Computed values

SrCaSnGeSe4 (space group P1) by r²SCAN+rVV10 => heat of formation -1.26 eV per atom
MoS2Se4Ta2 (space group No. 156) by r²SCAN+rVV10 => heat of formation -0.91 eV per atom